First-principles data

t-Hf₀.₅Zr₀.₅O₂:Lu (P42/nmc) with 6.25% Lu on the cation sublattice and 1.56% charge-compensating V_O on the O sublattice (stress-free, one quasi-random Hf15Zr15Lu2O63 cell) was studied in HSE06 on r2SCAN+rVV10 geometries (remark: not checked against measurements), where its offset of the highest occupied level from that of the polar Pca2_1 phase, aligned at the anions equals -0.07 eV and its E_CBM − E_CBM(polar Pca21 phase), aligned at the anions equals 0.75 eV. the reaction Hf(N(CH3)2)2(NH)* → Hf(HN(CH3)2)(N(CH3)2)N* on Hf/N-terminated HfN(100) was studied in optB88-vdW//rev-vdW-DF2 (remark: this method puts whole depositions too far uphill; the program warned about an electronic state), where its energy change of the surface reaction, each species adsorbed on its own equals 1.21 eV. Within HSE06 on r2SCAN geometries, an In atom (bonded to 6 O; 2.66 Å from the defect) at interstitial H (charge -1; as a hydroxyl; nearest metals In at 2.6 Å, In at 2.7 Å, In at 2.7 Å, In at 2.8 Å and In at 2.9 Å) in am-In₂O₃ (remark: such values missed their lab check, which had only other elements; a learned potential made the glass; it may ionize in a larger cell; metals trap two of the electrons, and in HSE06 such forms are almost never as stable as charge +1) is found to have a ¹¹⁵In quadrupolar coupling constant C_Q of 230 MHz. Within PBEsol ΔSCF on r2SCAN geometries, an O atom (bonded to 3 Hf at 1.99 to 2.12 Å; 3.0 Å from the defect's centre; 4.3 Å into the monoclinic HfO2(001) from the electrode's outer plane) at Al on Hf's site (2.8 Å into the monoclinic HfO2(001) from the electrode's outer plane) in a stack of monoclinic HfO2(001) between Ti3AlC(001) electrodes (remark: atoms' shifts narrowly missed their lab check; one small model of the interface; the stack's own moments are left out) is found to have an O 1s CLS vs. the same atom with the defect absent of -0.62 eV, an O 1s ΔBE, initial-state part (with defect minus without, same atom) of -0.68 eV and a final-state component of the O 1s CLS vs. the same atom in the defect-free cell of 0.06 eV. Within HSE06-D3(BJ)//r2SCAN+rVV10, the reaction [C5H9O2]* + Mo(CO)6 → [C5H9O2]Mo(CO)5* + CO at a full inhibitor layer of pivalic acid (bound by tBuCOOH + OH* → C5H9O2* + H2O; 2.8 per nm²), less one molecule per cell, on amorphous SiO₂ with 4.1 OH/nm² (1.45 nm² cell) (remark: not checked against measurements; one patch of a glass that a learned potential made; the separated products may be too high; the slab has a lower form) is found to have a reaction energy including product desorption, relative to the separated reactants of 0.40 eV. Within ωB97M-V//ωB97X-D3(BJ), the reaction TaCl₄(OAc)(g) + e⁻ → TaCl₄⁺(g) + OAc(g) + 2e⁻ (remark: not checked against measurements) is found to have a thermochemical onset at 0 K of 11.57 eV. the aqueous conversion of [InCl(H2O)5]²⁺ (octahedral, singlet) to [InCl(H2O)6]²⁺ (pentagonal bipyramidal, singlet) (balanced by liquid water) was studied in LC-ωPBE-D3(BJ)/SMD//B3LYP-D4 with no outer waters (remark: not checked against measurements), where its standard Gibbs free energy change at 25 °C equals 24.8 kJ mol⁻¹. Within optB88-vdW//rev-vdW-DF2, an adlayer of atomic N on Mo/N-terminated β-Mo2N(001) (1.08 nm² cell) (remark: not checked against measurements; the surface itself rearranges) is found to have a ΔEf per adsorbate at 9.3 nm^-2 vs. N₂(g), mean of -1.03 eV. The reaction O-H* + Ru(tmm)(CO)3 → O-Ru(CO)3(tmm·H)* (Ru(tmm)(CO)3 = tricarbonyl(trimethylenemethane)ruthenium) at a full inhibitor layer of trimethoxy(propyl)silane (bound by Si(nPr)(OMe)3 + H* → SiC5H13O2* + CH4O; 2.0 per nm²) on amorphous WO3 with 4.1 OH per nm² (a model of tungsten's native oxide) (1.46 nm² cell, gas at 10 Pa) was studied in transition-state theory on HSE06-D3(BJ)//r2SCAN+rVV10 (remark: not checked against measurements; a structure isn't fully relaxed; an upper limit; from a constrained structure, not a true saddle; one patch of a glass that a learned potential made; other bonds change too; the final products' energy is unknown; the true top may be higher; with estimated vibrations), where its lg(r_net / s⁻¹) per site, competing pathways excluded, T = 150 °C equals -9.4, its lg(r_net / s⁻¹) per site, competing pathways excluded, T = 250 °C equals -7.8 and its lg(r_net / s⁻¹) per site, competing pathways excluded, T = 350 °C equals -6.6. Aluminum-site ruthenium (Ru_Al) in corundum (aluminum(III) oxide) (net spin 1 μB at charge 0 and 0 μB at charge -1) was studied in DFT-HSE06 (remark: such barriers missed their lab check, and real ones can be far lower), where its Eb,n (classical, CC diagram, q = 0 before capture) equals 1.83 eV, its Marcus barrier for electron capture in charge state 0 equals 1.66 eV and its Marcus barrier for hole capture in charge state -1 equals 2.48 eV. the Si-O bond-breaking step in the acid hydrolysis of borosilicate glass by aqueous H₃O⁺ (cluster model Si(OH)₃-OB(OH)₂) (3 further explicit waters, etchant at 1 mol/L, associative path) was studied in r2SCAN-D4/SMD//B3LYP-D4 (remark: this method missed its lab check; probably too high, as the hydronium must stay beside the bond), where its Δ‡G at 25 °C (greatest increase from the reactants or any preceding local minimum) equals 76.7 kJ mol⁻¹ and its log₁₀(k_TST/s⁻¹) per bond (25 °C, [etchant] = 1 M) equals -0.6. the aqueous equilibrium [Si(OH)4] + C2H4O2 ⇌ [Si(C2H3O2)(OH)3] + H2O (ligand, in any protonation state: acetate) was studied in PBE0-D3(BJ)/SMD//B3LYP-D4 with no outer waters (remark: not checked against measurements, and ωB97M-V/SMD's mean absolute error on binding constants is 8.1 log units), where its log Keq at 25 °C equals -3.6. Within r2SCAN+rVV10//rev-vdW-DF2, the reaction cyclo[C(C(C)(CH3))CHCHC(C)CHCH]* + O* → cyclo[C(C(C)(CH3))CHCC(C)CHCH]* + OH* on Ru(10-11) (remark: the same calculation in rev-vdW-DF2 missed its lab check) is found to have an Ea relative to separately adsorbed reactants of 1.68 eV. TS1 (aqueous Si–O cleavage by HF₂⁻, Si(OH)₃-OSiF₃ cluster model of SiO₂) (3 further explicit waters, etchant at 1 mol/L, associative path; at this point: Si-F forms) was studied in B3LYP-D4/C-PCM, where its interatomic distance r(Si-O) for the bond to the departing group equals 1.690 Å, its modulus of the imaginary frequency ωi equals 142 cm-1, its forming Si–F bond distance equals 2.321 Å and its ∠(incoming group···central atom–leaving group) equals 175 °. Within PBEsol + Boltzmann transport with a constant mean free path, ZrGa [#141] (r2SCAN structure) (remark: not checked against measurements) is found to have a transverse ordinary magnetoresistance Δρ/ρ0 (three-axis mean, B × mean free path = 100 T·nm) of 1.1 %, a transverse ordinary magnetoresistance Δρ/ρ0 (three-axis mean, B × mean free path = 1000 T·nm) of 43 %, an orbital magnetoresistance with field parallel to current (average of three axes, B times mean free path = 100 T nm) of 0.43 % and an orbital magnetoresistance with field parallel to current (average of three axes, B times mean free path = 1000 T nm) of 12 %. Fluorine in an interstitial position (Fᵢ) in 4H-carborundum [#186] (4H polytype, charge -1, C3v symmetry, atom: the defect's F, with 3 Si and 6 C as neighbours) was studied in DFT-r2SCAN (remark: further local modes may be missing), where its Einstein wavenumber ν̃_E in the stiffest direction with the remaining atoms held fixed equals 491 cm-1, its single-atom vibrational frequency along the axis of intermediate stiffness with all other atoms frozen equals 487 cm-1 and its Einstein-oscillator wavenumber ν̃_E for one atom vibrating along its axis of smallest force constant in an otherwise rigid lattice equals 461 cm-1. Within PBEsol on rescaled r2SCAN geometries, an isolated [101̄0] nanowire with a diameter of 1.16 nm, made of osmium [#194] (36 atoms per repeat) (remark: this method missed its lab check on elements' work functions) is found to have an electron work function of 4.87 eV. Within DD-PBE0 on HSE06 geometries, Li on Zn's site next to a vacancy of O in InGaZnO4 [P2/m] (Ga and Zn ordered in rows, charge 0, spin 1/2, on the O site with 3 In and 1 Zn at a mean 2.12 Å, about Cs symmetry, nucleus: In with 5 O at 2.13 to 2.19 Å, with the most spin) (remark: this charge is never the stable one; the isotropic part lacks core polarization) is found to have an isotropic hyperfine coupling constant a_iso for ¹¹⁵In of 1322 MHz and an axial hyperfine parameter b for indium-115 (with A∥ = a + 2b) of 36.2 MHz. Within r2SCAN+rVV10, cleavage fracture on (0001) planes in diantimony tritelluride [#166] (tetradymite structure, cut between atomic planes 2.98 Å apart, with Te outermost on both sides) is found to have a rigid decohesion energy at an opening of 1.05 Å of 0.103 J/m^2, a rigid decohesion energy at an opening of 1.4 Å of 0.146 J/m^2, a rigid decohesion energy at an opening of 1.9 Å of 0.197 J/m^2, a rigid decohesion energy at an opening of 2.6 Å of 0.243 J/m^2, a rigid decohesion energy at an opening of 3.6 Å of 0.278 J/m^2 and an unrelaxed cleavage energy at full separation of 0.323 J/m^2. Within B3LYP-D4/C-PCM, the first transition state in the aqueous oxidation of the Si-Si bond of Si(SiH3)F2-SiH3 (a cluster model of silicon) by H2O2 with HCl (3 further explicit waters, etchant at 1 mol/L, its parts already together, multistep oxidation; at this point: Si-O forms and H transfer) is found to have a Si–Si_LG distance (LG: leaving group) of 2.360 Å, a modulus of the imaginary frequency ωi of 377 cm-1, a forming Si–O bond distance of 1.939 Å and a ∠(incoming group···central atom–leaving group) of 87 °. the half-cell reaction [VOF(OH)(H₂O)₃]⁺ + H⁺ + e⁻ → [VOF(H₂O)₄]⁺ in water was studied in PBE0-D3(BJ)/SMD//B3LYP-D4 with no outer waters (remark: the same calculation in ωB97M-V/SMD missed its lab check; the method's mean absolute error on like measurements is 0.38 V), where its E° vs SHE equals 1.30 V. SnCl4 adsorbed on bare Cu(111) (coverage 1.14 per nm², reacted: split into SnCl2 (on Cu) and 2 × Cl (on Cu), 2 Sn-Cl bonds opened) was studied in r2SCAN+rVV10, where its ΔEc,nl on adsorption (nonlocal dispersion term) equals -0.82 eV. Within PBEsol + Landauer transport, Ni substituting for Al at the asymmetric 35.4° grain boundary (1 -4 1)/(-11 -4 5) (Σ27) in CsCl-type NiAl (lowest arrangement found, 3.83 antisite atoms per nm²) (remark: the same calculation in r2SCAN missed its lab check on pure metals' clean boundaries; includes any change in the boundary's own structure) is found to have a segregation-induced change in GB specific resistance of 0.137 fΩ m². A surface Ti atom (bonded to 5 N, and to F of the adsorbate; 0.1 Å below the adsorbate-free surface's top heavy atom; one of 2 alike) beside intact adsorbed BF3 on bare TiN(100) (coverage 0.86 per nm²) was studied in PBEsol ΔSCF on r2SCAN+rVV10 geometries (remark: its lab check passed, but had no case like this; its calibration, in a metal, may not carry over), where its EB(Ti 2p3/2) (EF = 0, calibrated to one experimental line) equals 454.87 eV. Within HSE06 on r2SCAN geometries, an In atom (bonded to 5 O; 3.95 Å from the defect) at an O vacancy holding one H (charge +1; as H on metal; the missing O was bonded to 1 In and 3 Zn; nearest metals Zn at 1.9 Å, Zn at 1.9 Å, Zn at 1.9 Å, In at 2.4 Å and Zn at 3.4 Å) in amorphous In-Ga-Zn oxide (In:Ga:Zn = 1:1:4) (remark: such values missed their lab check, which had only other elements; a learned potential made the glass) is found to have a ¹¹⁵In quadrupolar coupling constant C_Q of 135 MHz. Within r2SCAN+rVV10, the Wulff shape of tetragonal (P42/nmc) ZrO2 (indexed on the primitive cell, with water at a chemical potential of -1.0 eV from a free molecule's energy at 0 K, built from the faces (001), (100), (101), (110), (112)) (remark: not checked against measurements) is found to have an area share of the (101) faces of 26 %, an area share of the (001) faces of 1 %, an area share of the (110) faces of 30 %, an area share of the (100) faces of 5 % and an area share of the (112) faces of 38 %. Within r2SCAN on r2SCAN+rVV10 geometries, an isolated slab with 6 metal-atom layers built from bulk ferroelectric Pca21 HfO₂ in the (010) orientation (polar axis c, with 1 H2O taken up on each face per 26 Å² cell) (remark: not checked against measurements) is found to have an excess energy over the bulk monoclinic (P21/c) polymorph and free H₂O molecules at 0 K of 298.9 meV per cation and an E_rel of the parent crystal (reference: bulk monoclinic P21/c) of 61.7 meV per cation. gaseous GeF(dmamp) (name: (1-dimethylamino-2-methyl-2-propoxo)fluorogermanium) was studied in binary-encounter-Bethe (BEB) theory on Hartree-Fock orbitals with an ωB97M-V threshold (remark: not checked against measurements), where its peak total electron-impact ionisation cross-section equals 22.0 Å² and its electron energy at the peak of the ionisation cross section equals 82 eV. Within rev-vdW-DF2 with HSE06 band edges, aluminum-site barium (Ba_Al) in wurtzite aluminium nitride [#186] (with the pure elements as reservoirs) (remark: not converged with the cell's size; not checked against measurements) is found to have a midgap formation energy of 6.30 eV and an equilibrium charge state for a mid-gap Fermi level of -1 e. a Ga dangling bond (backed by three N) near the interface of SiO2 on the polar faces of Al0.25Ga0.75N (0.6 Å into the Al0.25Ga0.75N from interface 1, the metal face, (0001), of Al0.25Ga0.75N against SiO2, total charge 0, reaction: Ga• + HF → Ga-F + H) was studied in RPBE (remark: one path at one site in one model; the released atom ends up bonded, not free; an end point may not be fully relaxed; the path dips below its end; not checked against measurements), where its final-state energy relative to the isolated neutral dangling bond and gas-phase HF equals -1.00 eV. Within optB88-vdW//rev-vdW-DF2, the bond-breaking step that turns adsorbed CH₃CH₂CH₂CH into adsorbed CH₃CH₂CH₂C plus hydrogen adatom on Al/Ir-terminated IrAl(110) (remark: not checked against measurements) is found to have an energy change of the surface reaction, each species adsorbed on its own of -0.42 eV. Within RPBE//rev-vdW-DF2, the reaction Si2H6* → SiH3SiH2* + H* on Si-terminated CoSi2(111) precovered with 3.6 CO per nm² (1.12 nm² cell) (remark: the clean surface's value is doubtful; it binds differently on the clean surface) is found to have a ΔEa,app (covered − clean), with gas-phase reference states of 0.91 eV.